Formula  Space group  Method  Theoretical bandgap energy [eV]
ScFeGe  P-62m  MS2  0.00